Simulation summary

compound & symmetry & system & method & ⟨d$_{NN}$⟩ [angstrom] & extent of the slab's atomic coordinates along the surface normal [angstrom] & minimum interatomic distance [angstrom] \\
\hline
barium titanium oxide (001) & P2$_{1}$/m & 18.9-Å-thick slab & HSE06 & 1.979 & 16.84 & 1.711 \\